Calculated properties

crystal  space group  case  functional  principal ¹⁷O hyperfine value (smallest in size) [MHz]  principal ¹⁷O hyperfine value (middle in size) [MHz]  principal ¹⁷O hyperfine value (largest in size) [MHz]  core-polarization part of the isotropic ¹⁷O hyperfine coupling [MHz]
monoclinic hafnium oxide  P21/c  Si_Hf–Si_Hf pair, charge +1, spin 1/2, about C1 symmetry, nucleus: O with 3 Hf at 2.02 to 2.17 Å, 4.8 Å from the atom with the most spin  DFT-HSE06  -0.51  -0.62  -11.2  2.82